{"formula": "ecandrewsite (zinc metatitanate)", "case": "Co replacing Zn, 1 in 8", "xc": "SCAN", "total spin moment per cell [μ_B]": 3, "maximum local spin moment [μ_B]": 2.664}
{"formula": "trigonal In5AlAs6", "sg": "P31m, #157", "case": "neutral As monovacancy (site 3 of 3), 36-atom cell", "xc": "BLYP", "remark": "doubtful", "total spin moment per cell [μ_B]": 0.003, "maximum local spin moment [μ_B]": 0.000}
{"formula": "tetragonal Ag2MnSnS4", "sg": "I-4, #82", "case": "Bi replacing Sn, 1 in 4", "xc": "DFT-PBEsol", "remark": "doubtful", "total spin moment per cell [μ_B]": 0.295, "maximum local spin moment [μ_B]": 3.828}
{"formula": "Ga3AlP3Sb", "sg": "R3m", "case": "neutral P vacancy (next to 4 Ga), 32-atom cell", "xc": "DFT-r2SCAN", "remark": "doubtful: the moment doesn't fit the electron count, so bands are partly filled on this k-mesh", "total spin moment per cell [μ_B]": 0.556, "maximum local spin moment [μ_B]": 0.087}
{"formula": "beta-magnesium molybdate", "case": "Cu replacing Mo (site 1 of 2), 1 in 4", "xc": "DFT-PBEsol", "total spin moment per cell [μ_B]": 2.999}
{"formula": "monoclinic Cd5Hg2ZnS8", "sg": "Cm, #8", "case": "neutral Cd monovacancy (site 3 of 5), 48-atom cell", "xc": "DFT (LDA)", "remark": "doubtful: the moment doesn't fit the electron count, so bands are partly filled on this k-mesh", "total spin moment per cell [μ_B]": 0.841, "maximum local spin moment [μ_B]": 0.172}
{"formula": "hexagonal InGaS3", "sg": "P61, #169", "case": "Hf replacing In, 1 in 6", "xc": "DFT-r2SCAN", "total spin moment per cell [μ_B]": 1, "maximum local spin moment [μ_B]": 0.262}
{"formula": "monoclinic sodium strontium orthoborate", "sg": "P21/c, #14", "case": "neutral Sr monovacancy, 48-atom cell", "xc": "DFT-r2SCAN", "total spin moment per cell [μ_B]": 2, "maximum local spin moment [μ_B]": 0.152}
{"formula": "zinc-blende aluminium arsenide", "case": "neutral Al-on-As antisite defect, 32-atom cell", "xc": "DFT-PBEsol", "remark": "doubtful: the cell isn't fully relaxed", "total spin moment per cell [μ_B]": 0.889, "maximum local spin moment [μ_B]": 0.073}
{"formula": "triclinic K2WO3S", "sg": "P-1, #2", "case": "Ta replacing W, 1 in 4", "xc": "DFT-r2SCAN", "total spin moment per cell [μ_B]": 1, "maximum local spin moment [μ_B]": 0.438}
{"formula": "cubic Laves phase PuAl2", "case": "neutral Al-on-Pu antisite defect, 24-atom cell", "xc": "AM05", "remark": "doubtful: the moment doesn't fit the electron count, so bands are partly filled on this k-mesh", "total spin moment per cell [μ_B]": 5.894, "maximum local spin moment [μ_B]": 5.015}
{"formula": "tetragonal Sc4CoNi3", "sg": "P4/mmm, #123", "case": "Fe replacing Ni (site 2 of 2), 1 in 12", "xc": "DFT-r2SCAN", "remark": "doubtful", "total spin moment per cell [μ_B]": 5.548}
{"formula": "trigonal CoCuAl4", "sg": "P3m1, #156", "case": "neutral Cu-on-Al antisite defect (next to 6 Al, 3 Co and 3 Cu), 24-atom cell", "xc": "DFT-PBEsol", "remark": "doubtful", "total spin moment per cell [μ_B]": 2.474}
{"formula": "rhombohedral ZrSHCl", "sg": "R3m, #160", "case": "neutral Cl monovacancy, 28-atom cell", "xc": "HLE17", "total spin moment per cell [μ_B]": 1, "maximum local spin moment [μ_B]": 0.179}
{"formula": "rhombohedral NaAg2BiBr6", "sg": "R3, #146", "case": "Ca replacing Na, 1 in 4", "xc": "DFT-PBEsol", "total spin moment per cell [μ_B]": 1, "maximum local spin moment [μ_B]": 0.126}
{"formula": "Y6ScAlN8", "sg": "P2/m", "case": "neutral Y vacancy (site 1 of 4), 32-atom cell", "xc": "TM", "remark": "doubtful: the moment doesn't fit the electron count, so bands are partly filled on this k-mesh", "total spin moment per cell [μ_B]": 1.457, "maximum local spin moment [μ_B]": 0.223}
{"formula": "2H-molybdenum(IV) selenide", "sg": "P63/mmc, #194", "case": "Na replacing Mo, 1 in 8", "xc": "DFT-PBEsol", "remark": "doubtful: the moment doesn't fit the electron count, so bands are partly filled on this k-mesh", "total spin moment per cell [μ_B]": 1.737, "maximum local spin moment [μ_B]": 0.470}
{"formula": "monoclinic In3TiGa5Sb9", "sg": "Cc, #9", "case": "far pair", "xc": "DFT-PBEsol", "remark": "doubtful: the moment doesn't fit the electron count, so bands are partly filled on this k-mesh", "total spin moment per cell [μ_B]": 1.882, "maximum local spin moment [μ_B]": 0.735}
{"formula": "orthorhombic CoNi5", "sg": "Amm2, #38", "case": "Al replacing Ni (site 5 of 5), 1 in 30", "xc": "DFT-r2SCAN", "remark": "doubtful", "total spin moment per cell [μ_B]": 31.13}
{"formula": "Zn3V2O8", "sg": "Cmce", "case": "Ca substituting for V, 1 in 4", "xc": "DFT-PBEsol", "remark": "doubtful: the moment doesn't fit the electron count, so bands are partly filled on this k-mesh", "total spin moment per cell [μ_B]": 2.5, "maximum local spin moment [μ_B]": 0.661}
{"formula": "monoclinic Cd3AsI3", "sg": "Pm, #6", "case": "Ge replacing As, 1 in 4", "xc": "DFT-r2SCAN", "total spin moment per cell [μ_B]": 1, "maximum local spin moment [μ_B]": 0.221}
{"formula": "monoclinic Rb3FeO3", "sg": "C2/m, #12", "case": "Mg replacing Fe, 1 in 6", "xc": "DFT-r2SCAN", "total spin moment per cell [μ_B]": 4, "maximum local spin moment [μ_B]": 3.677}
{"formula": "trigonal WMo2VTe8", "sg": "P3m1, #156", "case": "neutral Te monovacancy (site 2 of 8), 36-atom cell", "xc": "BEEF-vdW", "total spin moment per cell [μ_B]": 4.97, "maximum local spin moment [μ_B]": 0.985}
{"formula": "rhombohedral Cd5Zn2Se3Te4", "sg": "R3m, #160", "case": "Sb replacing Se (site 2 of 3), 1 in 9", "xc": "DFT (LDA)", "remark": "doubtful", "total spin moment per cell [μ_B]": 0.000, "maximum local spin moment [μ_B]": 0.000}
{"formula": "La2O3", "sg": "R-3c", "case": "N substituting for O, 1 in 18", "xc": "DFT-r2SCAN", "total spin moment per cell [μ_B]": 1, "maximum local spin moment [μ_B]": 0.767}
{"formula": "cubic Rb2VMnF6", "sg": "Fm-3m, #225", "case": "neutral Rb monovacancy, 30-atom cell", "xc": "DFT-PBEsol", "total spin moment per cell [μ_B]": 7, "maximum local spin moment [μ_B]": 4.080}
{"formula": "orthorhombic Sc2TiO5", "sg": "Cmc21, #36", "case": "Mn replacing Sc (site 1 of 2), 1 in 12", "xc": "r²SCAN+rVV10", "total spin moment per cell [μ_B]": 4, "maximum local spin moment [μ_B]": 3.406}
{"formula": "tetragonal Tl6SI4", "sg": "P4/mnc, #128", "case": "Te replacing I, 1 in 16", "xc": "DFT-r2SCAN", "total spin moment per cell [μ_B]": 0.993, "maximum local spin moment [μ_B]": 0.407}
{"formula": "LiCa2TcH6", "sg": "Fm-3m", "case": "Fe substituting for Tc, 1 in 4", "xc": "r²SCAN+rVV10", "total spin moment per cell [μ_B]": 1, "maximum local spin moment [μ_B]": 0.775}
{"formula": "ilmenite NiTiO3", "sg": "R-3", "case": "Cu substituting for Ni, 12.5% Cu", "xc": "WC", "remark": "not the ground state; doubtful", "total spin moment per cell [μ_B]": 13, "maximum local spin moment [μ_B]": 1.504}
{"formula": "rhombohedral TlGaF6", "sg": "R-3, #148", "case": "Zn replacing Ga, 1 in 4", "xc": "DFT-PBEsol", "total spin moment per cell [μ_B]": 1, "maximum local spin moment [μ_B]": 0.220}
{"formula": "triclinic MgMnVP2O8F2", "sg": "P-1, #2", "case": "neutral O monovacancy (site 4 of 4), 30-atom cell", "xc": "DFT-r2SCAN", "total spin moment per cell [μ_B]": 12, "maximum local spin moment [μ_B]": 3.958}